Computed values

Crystal & Space group & System & Theory & Remark & Result & experimental value \\
\hline
Ti3SiC4 & P-43m & - & PBEsol & - & hole mass (harmonic mean over directions) 1.240 m_e; shear modulus (Hill average) 47.09 GPa; Young's modulus (Hill average) 129.9 GPa; highest zone-centre vibration of the computed cell 721.5 cm⁻¹; energy of mixing from SiC and TiC in the F-43m structure 130.7 meV/atom; Poisson's ratio (Hill average) 0.379 & - \\
cadmium indium sulfide & Ama2, no. 40 & - & PBEsol & - & hole mass (harmonic mean over directions) 0.436 m_e & CdIn2S4 (Fd-3m): hole mass = 0.3 m_e \\
K$_6$Cl$_5$Br & P2/m, no. 10 & - & PBE+D3 & doubtful & hole mass (harmonic mean over directions) 2.400 m_e & - \\
InGa5Al2P8 & I-4 & - & PBEsol & - & hole mass (harmonic mean over directions) 0.237 m_e; energy of mixing from In3AlP4 and Ga3AlP4 in the I-42m structure 6.678 meV/atom & - \\
GeBi$_2$Te$_4$ & R$\bar{3}$m, no. 166 & 2D form, 2 layers & r2SCAN+rVV10 & - & hole mass (harmonic mean over directions) 0.257 m_e & - \\
WMoO$_6$ & Pm, no. 6 & 2D form, 1 layer & LDA & - & hole mass (harmonic mean over directions) 1.198 m_e & - \\
boron nitride & P$\bar{6}$m2, no. 187 & 2D form, 1 layer & rev-vdW-DF2 & - & hole mass (harmonic mean over directions) 0.645 m_e & - \\
ScNbN$_2$Br$_2$ & Pmm2, no. 25 & - & PBE+D3(BJ) & doubtful & hole mass (harmonic mean over directions) 0.424 m_e & - \\
Cs$_3$KP$_2$O$_6$F$_2$ & Pmn2$_1$, no. 31 & - & LAK & doubtful & hole mass (harmonic mean over directions) 6.124 m_e & - \\
Mg2Ge3O8 & C2/m & - & r2SCAN & doubtful & hole mass (harmonic mean over directions) 2.558 m_e & - \\
BaSrHfTiO$_6$ & Pmm2, no. 25 & - & PBEsol & doubtful & hole mass (harmonic mean over directions) 1.279 m_e & - \\
monoclinic Ga4TeSeS2 & Cm, no. 8 & nanosheet, 2 layers & r2SCAN+D3(BJ) & - & hole mass (harmonic mean over directions) 0.217 m_e & - \\